crystal  space group  theory  remark  highest Γ-point phonon frequency [cm^-1]
ordered AlTe₀.₂₅Se₀.₂₅S₀.₅  R3m  PET-MAD-S 1.6+D3(BJ) (machine-learned potential)  without LO-TO splitting  456
L12 TaCo₃  -  DFT (PBEsol)  without LO-TO splitting  266